Relaxed structures from a DFT study of these cases:
- tricarbonyl(trimethylenemethane)ruthenium adsorbed on a full inhibitor layer of imidazole (bound by imidazole → C3H3N2* + ½ H2; 6.1 per nm²) on bare Cu(111)
- the reaction Ru(tmm)(CO)3 → Ru(tmm)(CO)2* + CO* (Ru(tmm)(CO)3 = tricarbonyl(trimethylenemethane)ruthenium) at a full inhibitor layer of imidazole (bound by imidazole → C3H3N2* + ½ H2; 6.1 per nm²) on bare Cu(111)
- the reaction [C3H3N2]* + Ru(tmm)(CO)3 → [C3H3N2]Ru(tmm)(CO)2* + CO (Ru(tmm)(CO)3 = tricarbonyl(trimethylenemethane)ruthenium) at a full inhibitor layer of imidazole (bound by imidazole → C3H3N2* + ½ H2; 6.1 per nm²) on bare Cu(111)
- tricarbonyl(trimethylenemethane)ruthenium adsorbed on a full inhibitor layer of imidazole (bound by imidazole → C3H3N2* + ½ H2; 6.1 per nm²), less one molecule per cell, on bare Cu(111)
- the reaction Ru(tmm)(CO)3 → Ru(tmm)(CO)2* + CO* (Ru(tmm)(CO)3 = tricarbonyl(trimethylenemethane)ruthenium) at a full inhibitor layer of imidazole (bound by imidazole → C3H3N2* + ½ H2; 6.1 per nm²), less one molecule per cell, on bare Cu(111)
- the reaction [C3H3N2]* + Ru(tmm)(CO)3 → [C3H3N2]Ru(tmm)(CO)2* + CO (Ru(tmm)(CO)3 = tricarbonyl(trimethylenemethane)ruthenium) at a full inhibitor layer of imidazole (bound by imidazole → C3H3N2* + ½ H2; 6.1 per nm²), less one molecule per cell, on bare Cu(111)

They can include metastable forms and reference structures, such as a clean host or a free molecule. Learned potentials proposed many of the starting structures, and made any amorphous part.

A slab (C34Cu108H33N18O3Ru), relaxed in r2SCAN+rVV10 with the first 54 atoms held:
197
Lattice="13.0813 0 0 -6.5407 11.3288 0 0 0 30" pbc="T T F"
Cu 2.907 0 6
Cu 7.267 0 6
Cu 11.628 0 6
Cu 0.727 1.259 6
Cu 5.087 1.259 6
Cu 9.448 1.259 6
Cu -1.454 2.518 6
Cu 2.907 2.518 6
Cu 7.267 2.518 6
Cu 0.727 3.776 6
Cu 5.087 3.776 6
Cu 9.448 3.776 6
Cu -1.454 5.035 6
Cu 2.907 5.035 6
Cu 7.267 5.035 6
Cu -3.634 6.294 6
Cu 0.727 6.294 6
Cu 5.087 6.294 6
Cu -1.454 7.553 6
Cu 2.907 7.553 6
Cu 7.267 7.553 6
Cu -3.634 8.811 6
Cu 0.727 8.811 6
Cu 5.087 8.811 6
Cu -5.814 10.07 6
Cu -1.453 10.07 6
Cu 2.907 10.07 6
Cu 1.454 0 8.056
Cu 5.814 0 8.056
Cu 10.174 0 8.056
Cu -0.727 1.259 8.056
Cu 3.634 1.259 8.056
Cu 7.994 1.259 8.056
Cu 1.454 2.518 8.056
Cu 5.814 2.518 8.056
Cu 10.174 2.518 8.056
Cu -0.727 3.776 8.056
Cu 3.634 3.776 8.056
Cu 7.994 3.776 8.056
Cu -2.907 5.035 8.056
Cu 1.454 5.035 8.056
Cu 5.814 5.035 8.056
Cu -0.727 6.294 8.056
Cu 3.634 6.294 8.056
Cu 7.994 6.294 8.056
Cu -2.907 7.553 8.056
Cu 1.454 7.553 8.056
Cu 5.814 7.553 8.056
Cu -5.087 8.811 8.056
Cu -0.727 8.811 8.056
Cu 3.634 8.811 8.056
Cu -2.907 10.07 8.056
Cu 1.454 10.07 8.056
Cu 5.814 10.07 8.056
Cu 10.896 3.776 10.041
Cu 6.523 6.272 10.037
Cu 0.012 0 10.077
Cu 4.374 0.002 10.126
Cu 2.182 1.234 10.065
Cu 10.897 1.232 10.127
Cu -0.015 2.507 10.126
Cu 4.323 2.49 10.077
Cu 8.726 2.496 10.129
Cu 6.544 3.754 10.112
Cu 0.001 5.012 10.077
Cu 4.337 4.994 10.088
Cu 8.726 5.03 10.126
Cu -2.201 6.325 10.122
Cu 2.17 6.289 10.07
Cu 8.719 7.542 10.123
Cu -0.018 7.584 10.095
Cu 4.342 7.564 10.132
Cu 2.175 8.768 10.08
Cu 6.533 8.786 10.139
Cu -4.384 10.05 10.081
Cu 4.358 10.051 10.127
Cu 2.172 11.31 10.145
Cu 6.543 1.252 10.155
Cu 2.169 3.779 10.152
Cu -2.176 8.807 10.18
Cu -0.008 10.073 10.161
Cu -1.442 5.065 12.04
Cu 5.07 6.206 12.034
Cu 0.686 6.31 12.029
Cu 0.746 1.245 12.127
Cu -1.469 2.569 12.117
Cu 4.981 3.746 12.113
Cu 9.517 3.836 12.117
Cu 7.216 5.022 12.106
Cu 7.219 7.46 12.122
Cu -3.727 8.802 12.145
Cu 2.947 9.923 12.118
Cu -3.67 11.304 12.072
Cu 5.145 11.321 12.127
Cu 7.202 0.082 12.218
Cu 9.473 1.088 12.204
Cu 5.005 1.335 12.195
Cu 2.818 2.483 12.156
Cu 7.408 2.553 12.167
Cu 0.644 3.875 12.209
Cu 2.864 5.049 12.221
Cu -3.518 6.328 12.223
Cu 2.89 7.416 12.231
Cu 5.07 8.647 12.245
Cu 0.799 8.785 12.168
Cu -1.434 10.139 12.212
Cu 7.235 10.067 12.154
Cu -1.371 7.567 12.293
C 10.297 3.027 13.739
C 7.498 6.168 13.72
C 1.647 2.124 13.786
C 5.354 2.633 13.783
C 1.865 9.678 13.78
C 5.81 10.579 13.816
C -3.497 9.624 13.872
N 6.693 2.649 14.021
C 2.931 6.1 13.982
N 9.904 1.761 14.054
N 0.84 3.163 14.135
N 8.802 6.253 14.098
N 5.513 9.294 14.139
N -2.403 10.411 14.053
N 1.083 10.749 14.089
C -1.024 7.21 14.195
H 0.898 5.901 14.581
N 4.04 6.213 14.756
H 5.688 6.184 14.788
N 6.737 6.204 14.845
H -0.536 9.165 14.787
N 10.695 3.634 14.888
H -1.959 4.594 14.885
N 1.869 6.014 14.859
N -1.159 6.087 14.939
H 2.671 0.744 15.032
N 2.047 1.539 14.958
N 4.754 2.92 14.983
H 2.955 8.393 15.044
N 2.32 9.176 14.969
N 6.042 11.234 14.993
H -0.339 0.899 15.069
H 3.761 3.052 15.099
N -0.705 8.211 15.069
N -4.082 9.479 15.094
C 6.915 2.951 15.329
H -4.911 8.926 15.267
C 10.08 1.589 15.394
C -2.32 10.74 15.389
C 1.067 10.9 15.445
C 0.746 3.211 15.492
C 8.84 6.35 15.455
C 5.558 9.167 15.501
H 7.909 3.04 15.737
H 5.003 0.041 15.779
H 7.107 0.396 15.926
H 9.858 0.66 15.89
C 10.57 2.758 15.926
C 5.701 3.12 15.948
C 7.549 6.319 15.931
C 1.505 2.199 16.03
H 0.163 3.959 16
H -3.323 6.46 16.004
H 5.352 8.237 16.002
C 1.841 9.916 16.01
C 5.879 10.383 16.049
C 3.661 6.177 16.069
C -3.359 10.146 16.053
C 2.301 6.052 16.15
C -0.966 6.426 16.261
C -0.683 7.757 16.358
H 10.825 3.018 16.941
H 4.382 6.243 16.872
H 7.164 6.365 16.936
H 1.691 1.898 17.048
H 5.442 3.372 16.963
H 1.625 6.009 16.986
H 2.089 9.697 17.034
H -1.058 5.701 17.059
H -3.638 10.139 17.093
H 5.999 10.702 17.072
H -0.47 8.4 17.195
O 7.745 8.688 18.467
H 6.55 5.005 18.598
H 4.724 4.919 18.792
O 3.117 8.301 18.866
C 6.952 8.14 19.084
C 5.681 5.204 19.213
C 4.086 7.919 19.338
Ru 5.665 7.239 20.179
H 7.964 5.582 20.536
C 5.829 5.213 20.635
H 3.691 5.336 20.982
C 7.063 5.753 21.113
C 4.666 5.616 21.361
C 5.716 8.522 21.592
H 7.196 5.888 22.179
H 4.741 5.75 22.433
O 5.748 9.262 22.464

A slab (C34Cu108H33N18O3Ru), relaxed in r2SCAN+rVV10 with the first 54 atoms held:
197
Lattice="13.0813 0 0 -6.5407 11.3288 0 0 0 30" pbc="T T F"
Cu 2.907 0 6
Cu 7.267 0 6
Cu 11.628 0 6
Cu 0.727 1.259 6
Cu 5.087 1.259 6
Cu 9.448 1.259 6
Cu -1.454 2.518 6
Cu 2.907 2.518 6
Cu 7.267 2.518 6
Cu 0.727 3.776 6
Cu 5.087 3.776 6
Cu 9.448 3.776 6
Cu -1.454 5.035 6
Cu 2.907 5.035 6
Cu 7.267 5.035 6
Cu -3.634 6.294 6
Cu 0.727 6.294 6
Cu 5.087 6.294 6
Cu -1.454 7.553 6
Cu 2.907 7.553 6
Cu 7.267 7.553 6
Cu -3.634 8.811 6
Cu 0.727 8.811 6
Cu 5.087 8.811 6
Cu -5.814 10.07 6
Cu -1.453 10.07 6
Cu 2.907 10.07 6
Cu 1.454 0 8.056
Cu 5.814 0 8.056
Cu 10.174 0 8.056
Cu -0.727 1.259 8.056
Cu 3.634 1.259 8.056
Cu 7.994 1.259 8.056
Cu 1.454 2.518 8.056
Cu 5.814 2.518 8.056
Cu 10.174 2.518 8.056
Cu -0.727 3.776 8.056
Cu 3.634 3.776 8.056
Cu 7.994 3.776 8.056
Cu -2.907 5.035 8.056
Cu 1.454 5.035 8.056
Cu 5.814 5.035 8.056
Cu -0.727 6.294 8.056
Cu 3.634 6.294 8.056
Cu 7.994 6.294 8.056
Cu -2.907 7.553 8.056
Cu 1.454 7.553 8.056
Cu 5.814 7.553 8.056
Cu -5.087 8.811 8.056
Cu -0.727 8.811 8.056
Cu 3.634 8.811 8.056
Cu -2.907 10.07 8.056
Cu 1.454 10.07 8.056
Cu 5.814 10.07 8.056
Cu 10.894 3.776 10.044
Cu 6.522 6.271 10.035
Cu 0.01 0.001 10.076
Cu 4.374 0 10.131
Cu 2.182 1.233 10.065
Cu 10.897 1.231 10.125
Cu -0.017 2.507 10.126
Cu 4.324 2.487 10.081
Cu 8.727 2.497 10.126
Cu 6.543 3.751 10.111
Cu -0.001 5.01 10.077
Cu 4.337 4.989 10.09
Cu 8.725 5.032 10.124
Cu -2.2 6.324 10.122
Cu 2.171 6.287 10.07
Cu 8.719 7.546 10.123
Cu -0.019 7.583 10.098
Cu 4.34 7.561 10.133
Cu 2.175 8.765 10.081
Cu 6.529 8.787 10.134
Cu -4.385 10.051 10.079
Cu 4.356 10.052 10.13
Cu 2.17 11.308 10.144
Cu 6.543 1.249 10.158
Cu 2.168 3.778 10.15
Cu -2.175 8.806 10.184
Cu -0.008 10.071 10.163
Cu -1.446 5.066 12.044
Cu 5.069 6.203 12.034
Cu 0.685 6.303 12.024
Cu 0.746 1.247 12.126
Cu -1.475 2.567 12.117
Cu 4.984 3.74 12.118
Cu 9.511 3.847 12.121
Cu 7.211 5.019 12.102
Cu 7.212 7.467 12.111
Cu -3.724 8.813 12.149
Cu 2.94 9.919 12.121
Cu 7.23 10.068 12.149
Cu -3.675 11.301 12.076
Cu 5.146 11.324 12.132
Cu 7.206 0.077 12.225
Cu 9.477 1.082 12.192
Cu 5.005 1.331 12.207
Cu 2.82 2.483 12.153
Cu 7.411 2.547 12.16
Cu 0.637 3.872 12.208
Cu 2.864 5.042 12.222
Cu -3.521 6.343 12.214
Cu 2.888 7.407 12.239
Cu 5.061 8.645 12.241
Cu 0.799 8.778 12.172
Cu -1.427 10.135 12.216
Cu -1.369 7.563 12.306
C 10.255 3.039 13.747
C 7.476 6.157 13.709
C 1.664 2.137 13.783
C 5.37 2.635 13.796
C 1.852 9.661 13.786
C 5.838 10.571 13.814
C -3.496 9.669 13.864
N 9.903 1.755 14.031
N 6.712 2.635 14.015
C 2.926 6.105 13.988
N 0.826 3.152 14.129
N 8.779 6.305 14.071
N 5.499 9.294 14.128
N -2.38 10.419 14.066
N 1.084 10.739 14.104
C -1.047 7.199 14.214
H 0.886 5.898 14.561
N 4.026 6.195 14.776
H 5.675 6.163 14.796
N 6.725 6.202 14.84
H -0.558 9.151 14.811
N 10.675 3.616 14.905
H -1.984 4.577 14.913
N 1.854 6.004 14.851
H 2.735 0.796 15.031
N 2.087 1.571 14.956
N 4.793 2.95 15.001
N -1.18 6.074 14.955
H 2.939 8.359 15.034
N 2.313 9.15 14.969
N 6.097 11.207 14.996
H -0.249 0.864 15.081
H 3.805 3.109 15.129
N -0.728 8.197 15.092
N -4.105 9.537 15.077
H -4.954 9.011 15.235
C 6.958 2.957 15.314
C 10.127 1.538 15.358
C 8.825 6.451 15.422
C -2.309 10.74 15.405
C 0.737 3.204 15.487
C 5.543 9.153 15.488
C 1.084 10.888 15.461
H 7.962 3.04 15.7
H 5.028 0.013 15.81
H 9.945 0.586 15.825
H 7.138 0.389 15.948
C 10.608 2.699 15.915
C 5.757 3.158 15.949
C 7.541 6.38 15.914
C 1.529 2.22 16.027
H 0.135 3.939 15.992
H -3.335 6.626 15.951
H 5.303 8.226 15.979
C 1.852 9.893 16.015
C -3.376 10.175 16.05
C 5.907 10.352 16.046
C 2.272 6.008 16.147
C 3.634 6.124 16.084
C -0.982 6.407 16.278
C -0.701 7.739 16.379
H 10.901 2.924 16.928
H 4.343 6.151 16.901
H 7.168 6.427 16.924
H 1.734 1.937 17.046
H 5.516 3.448 16.958
H 1.591 5.933 16.975
H 2.112 9.672 17.037
H -1.054 5.674 17.071
H -3.673 10.176 17.085
H 6.04 10.655 17.072
H -0.483 8.379 17.217
H 9.673 5.233 17.718
H 8.497 3.856 17.989
C 9.136 4.615 18.426
O -4.827 8.539 18.749
C 8.207 7.506 19.243
O 5.307 5.037 19.266
C 6.365 5.338 19.587
H -2.135 6.164 19.619
C 9.68 4.404 19.73
Ru 8.159 5.782 20.072
H 8.18 2.93 20.258
C -2.706 5.526 20.283
C 8.819 3.716 20.641
H -2.364 5.475 21.309
H 9.12 3.623 21.677
C 7.796 6.403 21.848
O 7.6 6.747 22.921

A slab (C27Cu108H27N18), relaxed in r2SCAN+rVV10 with the first 54 atoms held:
180
Lattice="13.0813 0 0 -6.5407 11.3288 0 0 0 25" pbc="T T F"
Cu 2.907 0 6
Cu 7.267 0 6
Cu 11.628 0 6
Cu 0.727 1.259 6
Cu 5.087 1.259 6
Cu 9.448 1.259 6
Cu -1.454 2.518 6
Cu 2.907 2.518 6
Cu 7.267 2.518 6
Cu 0.727 3.776 6
Cu 5.087 3.776 6
Cu 9.448 3.776 6
Cu -1.454 5.035 6
Cu 2.907 5.035 6
Cu 7.267 5.035 6
Cu -3.634 6.294 6
Cu 0.727 6.294 6
Cu 5.087 6.294 6
Cu -1.454 7.553 6
Cu 2.907 7.553 6
Cu 7.267 7.553 6
Cu -3.634 8.811 6
Cu 0.727 8.811 6
Cu 5.087 8.811 6
Cu -5.814 10.07 6
Cu -1.453 10.07 6
Cu 2.907 10.07 6
Cu 1.454 0 8.056
Cu 5.814 0 8.056
Cu 10.174 0 8.056
Cu -0.727 1.259 8.056
Cu 3.634 1.259 8.056
Cu 7.994 1.259 8.056
Cu 1.454 2.518 8.056
Cu 5.814 2.518 8.056
Cu 10.174 2.518 8.056
Cu -0.727 3.776 8.056
Cu 3.634 3.776 8.056
Cu 7.994 3.776 8.056
Cu -2.907 5.035 8.056
Cu 1.454 5.035 8.056
Cu 5.814 5.035 8.056
Cu -0.727 6.294 8.056
Cu 3.634 6.294 8.056
Cu 7.994 6.294 8.056
Cu -2.907 7.553 8.056
Cu 1.454 7.553 8.056
Cu 5.814 7.553 8.056
Cu -5.087 8.811 8.056
Cu -0.727 8.811 8.056
Cu 3.634 8.811 8.056
Cu -2.907 10.07 8.056
Cu 1.454 10.07 8.056
Cu 5.814 10.07 8.056
Cu 10.895 3.776 10.042
Cu 6.523 6.271 10.038
Cu 0.011 0 10.074
Cu 4.375 0.001 10.131
Cu 2.183 1.234 10.064
Cu 10.896 1.232 10.124
Cu -0.016 2.507 10.125
Cu 4.324 2.49 10.079
Cu 8.726 2.496 10.126
Cu 6.544 3.756 10.114
Cu 0.001 5.011 10.078
Cu 4.337 4.992 10.089
Cu 8.724 5.03 10.128
Cu -2.202 6.325 10.123
Cu 2.171 6.287 10.071
Cu 8.718 7.541 10.121
Cu -0.018 7.582 10.093
Cu 4.342 7.562 10.134
Cu 2.175 8.766 10.08
Cu 6.532 8.786 10.138
Cu -4.385 10.051 10.077
Cu 4.356 10.051 10.126
Cu 2.17 11.309 10.145
Cu 6.543 1.252 10.155
Cu 2.169 3.779 10.153
Cu -2.175 8.807 10.177
Cu -0.009 10.072 10.164
Cu -1.442 5.065 12.041
Cu 5.071 6.205 12.036
Cu 0.686 6.308 12.026
Cu 0.746 1.245 12.122
Cu -1.47 2.569 12.116
Cu 4.986 3.743 12.116
Cu 9.517 3.837 12.117
Cu 7.218 5.026 12.116
Cu 7.215 7.462 12.119
Cu -3.726 8.803 12.134
Cu 2.943 9.922 12.118
Cu -3.673 11.3 12.072
Cu 5.144 11.325 12.122
Cu 7.196 0.081 12.221
Cu 9.471 1.086 12.199
Cu 5.001 1.329 12.201
Cu 2.82 2.482 12.156
Cu 7.408 2.554 12.162
Cu 0.644 3.873 12.211
Cu 2.867 5.047 12.225
Cu -3.523 6.328 12.228
Cu 2.89 7.413 12.236
Cu 5.067 8.649 12.243
Cu 0.797 8.783 12.168
Cu -1.438 10.133 12.222
Cu 7.233 10.069 12.152
Cu -1.373 7.564 12.291
C 10.292 3.024 13.738
C 7.487 6.208 13.728
C 1.653 2.116 13.783
C 5.358 2.609 13.787
C 1.867 9.68 13.783
C 5.813 10.59 13.811
C -3.519 9.625 13.861
N 9.898 1.758 14.048
N 6.699 2.642 14.013
C 2.931 6.11 13.988
N 0.836 3.146 14.135
N 8.793 6.261 14.104
N 5.516 9.305 14.134
N -2.416 10.386 14.09
N 1.079 10.746 14.093
C -1.026 7.202 14.191
H 0.894 5.874 14.561
N 4.03 6.226 14.778
H 5.681 6.211 14.806
H -0.534 9.156 14.78
N 10.691 3.625 14.89
H -1.961 4.585 14.888
N 1.86 5.997 14.851
N -1.165 6.081 14.936
N 6.73 6.228 14.858
H 2.687 0.739 15.023
N 2.06 1.532 14.953
N 4.767 2.914 14.987
H 2.954 8.39 15.044
N 2.319 9.173 14.971
N 6.034 11.247 14.988
H -0.352 0.913 15.064
H 3.775 3.044 15.11
N -0.703 8.203 15.064
N -4.142 9.461 15.063
H -4.988 8.925 15.196
C 6.93 2.974 15.313
C 10.072 1.579 15.387
C -2.364 10.679 15.436
C 0.744 3.189 15.492
C 8.836 6.315 15.463
C 5.547 9.18 15.496
C 1.055 10.891 15.45
H 7.927 3.083 15.709
H 7.089 0.383 15.931
H 9.847 0.649 15.879
C 10.563 2.745 15.925
C 5.721 3.144 15.94
C 7.548 6.292 15.944
H -1.577 11.277 15.864
C 1.513 2.184 16.027
H 0.154 3.931 16.002
H -3.323 6.387 16.012
H 5.336 8.251 15.995
C 1.831 9.907 16.013
C 5.86 10.398 16.045
C 2.276 6.019 16.147
C 3.635 6.163 16.085
C -3.433 10.09 16.056
C -0.974 6.42 16.258
C -0.687 7.75 16.353
H 10.816 3 16.942
H 5.47 3.429 16.948
H 4.343 6.216 16.901
H 1.706 1.886 17.044
H 1.594 5.943 16.974
H 7.175 6.298 16.957
H 2.078 9.686 17.038
H -1.068 5.696 17.056
H -3.742 10.066 17.088
H 5.961 10.72 17.069
H -0.478 8.394 17.19

A slab (C34Cu108H33N18O3Ru), relaxed in r2SCAN+rVV10 with the first 54 atoms held:
197
Lattice="13.0813 0 0 -6.5407 11.3288 0 0 0 30" pbc="T T F"
Cu 2.907 0 6
Cu 7.267 0 6
Cu 11.628 0 6
Cu 0.727 1.259 6
Cu 5.087 1.259 6
Cu 9.448 1.259 6
Cu -1.454 2.518 6
Cu 2.907 2.518 6
Cu 7.267 2.518 6
Cu 0.727 3.776 6
Cu 5.087 3.776 6
Cu 9.448 3.776 6
Cu -1.454 5.035 6
Cu 2.907 5.035 6
Cu 7.267 5.035 6
Cu -3.634 6.294 6
Cu 0.727 6.294 6
Cu 5.087 6.294 6
Cu -1.454 7.553 6
Cu 2.907 7.553 6
Cu 7.267 7.553 6
Cu -3.634 8.811 6
Cu 0.727 8.811 6
Cu 5.087 8.811 6
Cu -5.814 10.07 6
Cu -1.453 10.07 6
Cu 2.907 10.07 6
Cu 1.454 0 8.056
Cu 5.814 0 8.056
Cu 10.174 0 8.056
Cu -0.727 1.259 8.056
Cu 3.634 1.259 8.056
Cu 7.994 1.259 8.056
Cu 1.454 2.518 8.056
Cu 5.814 2.518 8.056
Cu 10.174 2.518 8.056
Cu -0.727 3.776 8.056
Cu 3.634 3.776 8.056
Cu 7.994 3.776 8.056
Cu -2.907 5.035 8.056
Cu 1.454 5.035 8.056
Cu 5.814 5.035 8.056
Cu -0.727 6.294 8.056
Cu 3.634 6.294 8.056
Cu 7.994 6.294 8.056
Cu -2.907 7.553 8.056
Cu 1.454 7.553 8.056
Cu 5.814 7.553 8.056
Cu -5.087 8.811 8.056
Cu -0.727 8.811 8.056
Cu 3.634 8.811 8.056
Cu -2.907 10.07 8.056
Cu 1.454 10.07 8.056
Cu 5.814 10.07 8.056
Cu 10.898 3.765 10.045
Cu 6.518 6.281 10.045
Cu 4.342 0.018 10.128
Cu 2.192 1.227 10.076
Cu 10.895 1.222 10.131
Cu -0.014 2.496 10.12
Cu 4.324 2.49 10.082
Cu 8.718 2.482 10.126
Cu 2.17 3.78 10.137
Cu 6.544 3.758 10.114
Cu 0.002 5.007 10.08
Cu 4.342 4.996 10.093
Cu 8.721 5.018 10.126
Cu -2.201 6.313 10.11
Cu 2.173 6.29 10.073
Cu 8.709 7.524 10.083
Cu -0.009 7.582 10.077
Cu 4.351 7.573 10.138
Cu -2.182 8.805 10.124
Cu 2.172 8.77 10.088
Cu -4.356 10.083 10.102
Cu 4.354 10.054 10.124
Cu -6.505 11.313 10.092
Cu 6.519 1.249 10.163
Cu 6.555 8.826 10.178
Cu -0.042 10.073 10.176
Cu 2.156 11.307 10.155
Cu -1.44 5.059 12.046
Cu 0.679 6.324 12.026
Cu 0.779 1.243 12.094
Cu 2.834 2.49 12.12
Cu -1.464 2.561 12.119
Cu 4.987 3.735 12.119
Cu 9.514 3.811 12.108
Cu 7.217 5.016 12.127
Cu 5.074 6.206 12.054
Cu 7.225 7.45 12.11
Cu -3.701 8.729 12.051
Cu 2.951 9.919 12.128
Cu 5.21 11.303 12.106
Cu 7.136 0.062 12.221
Cu 9.474 1.06 12.218
Cu 4.955 1.306 12.215
Cu 7.402 2.54 12.165
Cu 0.651 3.882 12.201
Cu 2.87 5.057 12.205
Cu -3.52 6.293 12.209
Cu 2.891 7.426 12.249
Cu -1.392 7.593 12.21
Cu 5.094 8.664 12.237
Cu 0.785 8.794 12.165
Cu -1.6 10.157 12.179
Cu -5.633 10.116 12.307
C 1.675 2.081 13.722
C 10.318 3 13.716
C 7.505 6.214 13.723
C -4.008 9.875 13.655
C 5.308 2.547 13.796
C 1.846 9.688 13.782
N -2.798 10.506 13.779
C 5.84 10.614 13.819
N 6.654 2.651 13.983
C 2.95 6.168 13.956
N 9.894 1.752 14.058
N 0.866 3.127 14.056
N 8.818 6.29 14.076
C -1.013 7.232 14.085
N 5.523 9.32 14.087
N 1.047 10.754 14.068
H 0.917 5.905 14.536
N 4.058 6.225 14.738
H -0.534 9.174 14.728
H -1.954 4.583 14.834
N 1.886 6.014 14.821
N -1.121 6.085 14.794
H 5.722 6.241 14.82
N 2.051 1.504 14.902
N 10.696 3.633 14.859
N 6.769 6.269 14.864
N -4.39 9.538 14.925
H 2.677 0.713 14.982
N 4.739 2.856 15.006
N -0.702 8.213 14.982
N 2.278 9.199 14.984
N 5.973 11.239 15.026
H 2.902 8.409 15.082
H 7.827 9.06 15.148
C -2.481 10.565 15.116
H -0.399 0.899 15.155
H 3.747 2.925 15.173
C 6.904 3.025 15.27
C 10.033 1.62 15.408
C 0.749 3.18 15.414
C 8.883 6.393 15.431
C 5.461 9.16 15.446
C 1.002 10.918 15.424
H -1.577 11.036 15.466
H 7.904 3.185 15.639
C -3.473 9.963 15.843
H 7.023 0.412 15.889
H 9.787 0.713 15.931
C 10.531 2.797 15.92
C 5.705 3.15 15.926
H 0.164 3.917 15.936
C 7.601 6.38 15.934
H 5.211 8.221 15.907
C 1.493 2.165 15.96
C 3.672 6.085 16.043
H -3.268 6.491 15.965
C 1.773 9.943 16.009
C 5.735 10.362 16.046
C 2.311 5.954 16.111
C -0.913 6.384 16.124
C -0.652 7.717 16.255
H 10.784 3.083 16.93
H 5.46 3.424 16.939
H -0.939 5.625 16.899
H 1.644 5.797 16.943
H 4.382 6.065 16.858
H 7.243 6.426 16.95
H -3.599 9.817 16.903
H 1.661 1.876 16.984
H 2.01 9.741 17.04
H -0.436 8.337 17.108
H 5.768 10.667 17.079
O -0.721 1.292 18.372
O 2.972 3.803 18.593
C -0.42 2.369 18.703
H -2.375 5.451 18.658
C 1.842 3.911 18.856
H -0.31 6.854 18.895
Ru 0.033 4.079 19.225
C -2.056 4.912 19.546
C -0.064 6.281 19.781
H 10.286 4.252 19.984
C -1.08 5.499 20.396
H 0.733 6.678 20.397
Cu 0.377 3.241 21.514
C -0.79 4.861 21.684
H -1.677 4.451 22.172
C 1.203 1.912 22.359
H -0.206 5.489 22.359
O 1.728 1.081 22.94
